{"formula": "C17H9Cl2NO3Pb", "sg": "P-1, No. 2", "xc": "r²SCAN+rVV10", "mean Bader atomic volume of nitrogen [Å³]": 14.1, "mean Bader atomic volume of hydrogen [Å³]": 6.1, "mean Bader atomic volume of lead [Å³]": 25.6, "mean Bader atomic volume of carbon [Å³]": 9.2, "mean Bader atomic volume of oxygen [Å³]": 15.1, "mean Bader atomic volume of chlorine [Å³]": 34.0}
{"formula": "Ni3Sn", "sg": "Pmmn", "xc": "r²SCAN", "mean Bader atomic volume of nickel [Å³]": 11.7, "mean Bader atomic volume of tin [Å³]": 15.1}
{"formula": "NdOs4B4", "sg": "P42/n", "xc": "r²SCAN", "mean Bader atomic volume of neodymium [Å³]": 17.9, "mean Bader atomic volume of osmium [Å³]": 16.4, "mean Bader atomic volume of boron [Å³]": 7.9}
{"formula": "CuMg2Ta2O8", "sg": "C2/c, No. 15", "xc": "r²SCAN+U", "mean Bader atomic volume of copper [Å³]": 9.2, "mean Bader atomic volume of magnesium [Å³]": 4.7, "mean Bader atomic volume of tantalum [Å³]": 9.3, "mean Bader atomic volume of oxygen [Å³]": 13.4}
{"formula": "K3BiPu2S6", "sg": "C2/m", "xc": "r²SCAN+rVV10", "mean Bader atomic volume of potassium [Å³]": 20.9, "mean Bader atomic volume of bismuth [Å³]": 22.3, "mean Bader atomic volume of plutonium [Å³]": 20.8, "mean Bader atomic volume of sulfur [Å³]": 32.5}
{"formula": "MnTi2O5", "sg": "C2/c, No. 15", "xc": "r²SCAN+U", "mean Bader atomic volume of manganese [Å³]": 9.8, "mean Bader atomic volume of titanium [Å³]": 7.0, "mean Bader atomic volume of oxygen [Å³]": 12.9}
{"formula": "CaBe2Ge2-type HoIr2Si2", "xc": "r²SCAN", "mean Bader atomic volume of holmium [Å³]": 15.0, "mean Bader atomic volume of iridium [Å³]": 23.5, "mean Bader atomic volume of silicon [Å³]": 10.1}
{"formula": "CaCu3Ru4O12", "sg": "Im-3", "xc": "r²SCAN", "mean Bader atomic volume of calcium [Å³]": 11.0, "mean Bader atomic volume of copper [Å³]": 9.3, "mean Bader atomic volume of ruthenium [Å³]": 10.6, "mean Bader atomic volume of oxygen [Å³]": 10.2}
{"formula": "Zr6RhSe2", "sg": "P-62m, No. 189", "xc": "r²SCAN", "mean Bader atomic volume of zirconium [Å³]": 17.7, "mean Bader atomic volume of rhodium [Å³]": 24.8, "mean Bader atomic volume of selenium [Å³]": 24.5}
{"formula": "Ti3IrC", "sg": "Imma, No. 74", "xc": "r²SCAN", "mean Bader atomic volume of titanium [Å³]": 9.6, "mean Bader atomic volume of iridium [Å³]": 28.5, "mean Bader atomic volume of carbon [Å³]": 13.1}
{"formula": "Na2SrTa2O7", "sg": "I4/mmm, No. 139", "xc": "r²SCAN", "mean Bader atomic volume of sodium [Å³]": 9.4, "mean Bader atomic volume of strontium [Å³]": 15.6, "mean Bader atomic volume of tantalum [Å³]": 8.9, "mean Bader atomic volume of oxygen [Å³]": 15.4}
{"formula": "RbCeAgSe3", "sg": "Cmcm, No. 63", "xc": "r²SCAN+rVV10", "mean Bader atomic volume of rubidium [Å³]": 27.7, "mean Bader atomic volume of silver [Å³]": 20.9, "mean Bader atomic volume of cerium [Å³]": 19.4, "mean Bader atomic volume of selenium [Å³]": 34.5}
{"formula": "La2ScZn3Ga4", "sg": "P-4m2, No. 115", "xc": "r²SCAN", "mean Bader atomic volume of lanthanum [Å³]": 23.6, "mean Bader atomic volume of scandium [Å³]": 12.6, "mean Bader atomic volume of zinc [Å³]": 18.7, "mean Bader atomic volume of gallium [Å³]": 22.7}
{"formula": "CuTe2Se2", "sg": "C2/c", "xc": "r²SCAN+rVV10", "mean Bader atomic volume of copper [Å³]": 15.2, "mean Bader atomic volume of tellurium [Å³]": 29.4, "mean Bader atomic volume of selenium [Å³]": 27.9}
{"formula": "YSc5Mg4", "sg": "P4/mmm, No. 123", "xc": "r²SCAN", "mean Bader atomic volume of yttrium [Å³]": 25.7, "mean Bader atomic volume of scandium [Å³]": 21.0, "mean Bader atomic volume of magnesium [Å³]": 28.1}
{"formula": "gadolinium trichloride", "sg": "P6_3/m, No. 176", "xc": "r²SCAN", "mean Bader atomic volume of gadolinium [Å³]": 15.7, "mean Bader atomic volume of chlorine [Å³]": 26.3}
{"formula": "La2MgPt6B", "sg": "R-3m, No. 166", "xc": "r²SCAN", "mean Bader atomic volume of lanthanum [Å³]": 20.9, "mean Bader atomic volume of magnesium [Å³]": 5.5, "mean Bader atomic volume of platinum [Å³]": 22.7, "mean Bader atomic volume of boron [Å³]": 5.4}
{"formula": "Rb2Am3O6", "sg": "C2/m", "xc": "r²SCAN", "mean Bader atomic volume of rubidium [Å³]": 26.5, "mean Bader atomic volume of americium [Å³]": 18.1, "mean Bader atomic volume of oxygen [Å³]": 16.8}
{"formula": "Sc2RhAl", "sg": "Fm-3m, No. 225", "xc": "r²SCAN", "mean Bader atomic volume of scandium [Å³]": 11.1, "mean Bader atomic volume of rhodium [Å³]": 27.9, "mean Bader atomic volume of aluminum [Å³]": 21.8}
{"formula": "Ba2NdSbO6", "sg": "R-3, No. 148", "xc": "r²SCAN", "mean Bader atomic volume of barium [Å³]": 23.6, "mean Bader atomic volume of neodymium [Å³]": 15.7, "mean Bader atomic volume of antimony [Å³]": 8.8, "mean Bader atomic volume of oxygen [Å³]": 14.4}
{"formula": "HfCoIrZn", "sg": "F-43m, No. 216", "xc": "r²SCAN", "mean Bader atomic volume of hafnium [Å³]": 12.1, "mean Bader atomic volume of cobalt [Å³]": 13.4, "mean Bader atomic volume of iridium [Å³]": 21.6, "mean Bader atomic volume of zinc [Å³]": 11.7}
{"formula": "In4Sn4Bi", "sg": "I4/mmm, No. 139", "xc": "r²SCAN", "mean Bader atomic volume of indium [Å³]": 25.8, "mean Bader atomic volume of tin [Å³]": 28.5, "mean Bader atomic volume of bismuth [Å³]": 30.9}
{"formula": "BaSr2CaSe4", "sg": "P2/m, No. 10", "xc": "r²SCAN+rVV10", "mean Bader atomic volume of barium [Å³]": 26.4, "mean Bader atomic volume of strontium [Å³]": 19.7, "mean Bader atomic volume of calcium [Å³]": 15.1, "mean Bader atomic volume of selenium [Å³]": 41.3}
{"formula": "Sc4Pt3Al16", "sg": "P4/mmm, No. 123", "xc": "r²SCAN", "mean Bader atomic volume of scandium [Å³]": 12.1, "mean Bader atomic volume of platinum [Å³]": 38.0, "mean Bader atomic volume of aluminum [Å³]": 14.7}
{"formula": "MgThNpO6", "sg": "P-31c, No. 163", "xc": "r²SCAN+U", "mean Bader atomic volume of magnesium [Å³]": 4.7, "mean Bader atomic volume of thorium [Å³]": 18.5, "mean Bader atomic volume of neptunium [Å³]": 13.8, "mean Bader atomic volume of oxygen [Å³]": 14.9}
{"formula": "Sc3PtCu2In3", "sg": "P-62m, No. 189", "xc": "r²SCAN", "mean Bader atomic volume of scandium [Å³]": 12.1, "mean Bader atomic volume of platinum [Å³]": 24.4, "mean Bader atomic volume of copper [Å³]": 21.8, "mean Bader atomic volume of indium [Å³]": 22.4}
{"formula": "Cs2AgAlCl6", "sg": "P-3m1, No. 164", "xc": "r²SCAN+rVV10", "mean Bader atomic volume of cesium [Å³]": 37.7, "mean Bader atomic volume of silver [Å³]": 19.2, "mean Bader atomic volume of aluminum [Å³]": 4.2, "mean Bader atomic volume of chlorine [Å³]": 30.0}
{"formula": "Ca2MnAu4Ga3", "sg": "P-4m2, No. 115", "xc": "r²SCAN", "mean Bader atomic volume of calcium [Å³]": 14.5, "mean Bader atomic volume of manganese [Å³]": 14.8, "mean Bader atomic volume of gold [Å³]": 27.4, "mean Bader atomic volume of gallium [Å³]": 16.9}
{"formula": "YRuSn2", "sg": "Cmcm, No. 63", "xc": "r²SCAN", "mean Bader atomic volume of yttrium [Å³]": 16.3, "mean Bader atomic volume of ruthenium [Å³]": 22.2, "mean Bader atomic volume of tin [Å³]": 24.0}
{"formula": "Ca3Ga9Ge2", "sg": "Immm, No. 71", "xc": "r²SCAN", "mean Bader atomic volume of calcium [Å³]": 14.3, "mean Bader atomic volume of gallium [Å³]": 21.1, "mean Bader atomic volume of germanium [Å³]": 23.4}
{"formula": "Nb5Ge2As", "sg": "I4/mcm", "xc": "r²SCAN", "mean Bader atomic volume of niobium [Å³]": 15.7, "mean Bader atomic volume of germanium [Å³]": 17.3, "mean Bader atomic volume of arsenic [Å³]": 20.4}
{"formula": "CaFeF6", "sg": "P-1", "xc": "r²SCAN+U", "mean Bader atomic volume of calcium [Å³]": 12.2, "mean Bader atomic volume of iron [Å³]": 6.2, "mean Bader atomic volume of fluorine [Å³]": 15.3}